Formula & Symmetry & Case & Method & Remark & Result \\
\hline
La$_{2}$MgSiO$_{6}$ & R$\bar{3}$, rhombohedral & gallium substitutional on magnesium (Ga$_\text{Mg}$), 1-in-7 replacement & MS1 & doubtful: it includes the strain energy of another functional's geometry & substitution energy E$_{sub}$ 5.37 eV \\
CaAs$_{2}$ (calcium arsenide) & P2$_{1}$/m, monoclinic & - & r2SCAN meta-GGA & - & cell length a 4.428 Å; length of lattice vector b 3.755 Å; c-axis length 8.428 Å; volumetric mass density 4.552 g cm⁻³; mean NN distance 2.689 Å; avg. distance from As to its 2 NNs 2.513 Å \\
Pd-Au-Cu compound Pd$_{3}$Au$_{4}$Cu & C2/m, monoclinic & (0 1 0) surface plane, 8.0-Å-thick slab & HSE06 hybrid DFT & - & work function φ 5.25 eV \\
Mg-Ir-Zn compound MgIr$_{2}$Zn$_{6}$ & - & slab cut parallel to the (11$\bar{2}$0) plane, approximately 7 Å in thickness, {10-10}-oriented in the parent hexagonal frame, indium in place of the outermost zinc & HSE06 hybrid DFT & - & work function φ 4.18 eV \\
Sc-Pd-Sn compound ScPdSn & P$\bar{6}$2c, hexagonal & cadmium substitutional on palladium (Cd$_\text{Pd}$) (10-fold site), 1-in-12 replacement & r2SCAN meta-GGA & doubtful & substitution energy E$_{sub}$ 1.53 eV \\
Rh-Co compound RhCo & P$\bar{3}$m1, trigonal & (10$\bar{1}$0) surface plane, 9.0-Å-thick slab & DFT (PBEsol) & - & computed E$_{g}$ 0.00 eV \\
Gd-Hg compound GdHg & - & slab cut parallel to the (110) plane, ≈13 Å thick, Gd → Mn substitution at the outermost Gd sites & r2SCAN meta-GGA & - & total magnetic moment per atom 3.23 μB/atom \\
TiHf$_{2}$SiC$_{4}$ & P3m1, trigonal & indium substitutional on titanium (In$_\text{Ti}$), 1-in-4 replacement & DFT (PBEsol) & doubtful: the moment doesn't fit the electron count, so bands are partly filled on this k-mesh & cell spin magnetic moment 0.816 μB; maximum local spin moment 0.085 μB \\
Ti$_{3}$Si$_{4}$C$_{7}$ & R3m, rhombohedral & aluminum substitutional on silicon (Al$_\text{Si}$) (site 4 of 4), doped with 8.33% aluminum & HSE06 hybrid DFT & - & computed largest spacing between adjacent energy levels near the Fermi level 1.064 eV; computed HOMO-LUMO gap 0.000 eV \\
ScGaIn$_{2}$N$_{4}$ (scandium gallium indium nitride) & Pm, monoclinic & - & DFT (PBEsol) & - & heat of formation -0.54 eV per atom \\
Mg4Zn3O7 & R3 & neutral Zn vacancy, 28-atom cell, from the pure elements & LAK & doubtful: it includes the strain energy of another functional's geometry & defect formation enthalpy ΔH$_{f}$ 5.03 eV \\
CsCl-type InRh & Pm$\bar{3}$m, cubic & - & PBEsol+DMFT & - & largest local d moment surviving at long times in the paramagnet 0.081 μB; largest unscreened (instantaneous) d-shell local moment 1.143 μB \\
Mg6InBi5 & P-1 & - & DFT (PBEsol) & - & bulk modulus K 41 GPa \\
Ba$_{2}$CaCr$_{2}$O$_{6}$ (barium calcium chromium oxide) & I4/mmm, tetragonal & - & HSE06 hybrid DFT & - & computed largest spacing between adjacent energy levels near the Fermi level 1.683 eV; computed HOMO-LUMO gap 1.683 eV; maximum local spin moment 2.496 μB \\
Sr-Ag-In compound SrAgIn & P31m, trigonal & gold substitutional on silver (Au$_\text{Ag}$) (next to 3 In and 6 Sr), 1-in-9 replacement & HSE06 hybrid DFT & - & substitution energy E$_{sub}$ -0.84 eV \\
Ruddlesden-Popper Sr3Fe2O6 & I4/mmm & (101) surface, 7.5 Å film & HSEsol & not the ground state & maximum local spin moment 3.975 μB \\
SrH$_{2}$PbO$_{2}$Br$_{2}$ & Cm, monoclinic & (0 1 0) surface plane, 10.1-Å-thick slab & r2SCAN meta-GGA & - & IP 5.75 eV \\
LiAuH$_{2}$ (lithium gold hydride) & R$\bar{3}$m, rhombohedral & (11$\bar{2}$0) surface plane, 14.1-Å-thick slab & DFT (PBEsol) & - & surface energy σ 0.44 J/m² \\
Mg$_{3}$HgZn$_{4}$Te$_{8}$ (magnesium mercury zinc telluride) & P3m1, trigonal & neutral zinc-on-magnesium antisite (Zn$_\text{Mg}$) (site 2 of 3), relative to the pure elements, supercell of 48 atoms & HSE06 hybrid DFT & doubtful: it includes the strain energy of another functional's geometry & defect formation enthalpy ΔH$_{f}$ 0.81 eV \\
silicon phosphide & R3m, rhombohedral & 2D slab, number of layers: 1 & DFT-LDA & - & IP 6.27 eV \\
scandium oxyfluoride & Pnma, orthorhombic & nitrogen substitutional on oxygen (N$_\text{O}$), 1-in-16 replacement & r2SCAN0 & doubtful & computed largest spacing between adjacent energy levels near the Fermi level 4.062 eV \\
V-W-Mn compound V$_{4}$W$_{3}$Mn & P4/mmm, tetragonal & - & r2SCAN meta-GGA & - & cell length a 3.018 Å; c-axis length 12.11 Å; volumetric mass density 12.20 g cm⁻³; mean NN distance 2.602 Å; shortest interatomic distance d$_{min}$ 2.549 Å \\
gillardite (H$_{6}$Cu$_{3}$NiO$_{6}$Cl$_{2}$) & - & neutral native oxygen interstitial (O$_\text{i}$), relative to the pure elements, supercell of 36 atoms & DFT-LDA & doubtful: it includes the strain energy of another functional's geometry & defect formation enthalpy ΔH$_{f}$ 0.09 eV \\
Sr2Pd2Al & Fdd2 & (100) surface, 7.7 Å film & optB88-vdW & - & average DOS within approximately ±0.2 eV of the Fermi level 0.715 states/eV per atom \\